sanbornite (barium disilicate) by r2SCAN, of the electrons alone, at long wavelengths => n 1.621, linear birefringence 0.028 [lab value: refractive index 1.617 (sanbornite (β, orthorhombic), at 589 nm, single value for biaxial crystal)]
PbHfBr6 (R-3) by r2SCAN+rVV10 => V/N 31.9 Å3/atom
BaBiTe3 (P4/nmm) by r2SCAN, from the optical spectrum => free-carrier plasma energy 5.55 eV
Ca2ZnH6 (Fm-3m) by DFT (LDA) => E_form -0.49 eV atom⁻¹